Compound & Symmetry & Method & Atomic volume [Å³/atom] \\
\hline
LiAs3O8 & C2/m & r2SCAN & 12 \\